* NiAs-type molybdenum mononitride: DFT-LDA density of electronic states g(E) within roughly 0.2 eV on either side of the Fermi level 0.467 states/eV per atom, mean magnitude of the group velocity on the Fermi surface 6.937 10⁵ m/s